First-principles data

4H-silicon carbide in P63mc, sulfur-for-carbon substitution complexed with a vanadium-for-silicon substitution, 4H polytype, charge 0, spin 3/2, on the quasi-cubic site of C and the quasi-cubic site of Si, about Cs symmetry, nucleus: V with 4 C at 2.02 to 2.49 Å and 1 S at 2.30 Å, part of the defect and with the most spin
functional: PBEsol on HSE06 geometries
remark: not checked against measurements; the sign means little, as η is near 1
⁵¹V quadrupolar coupling constant: 6.45 MHz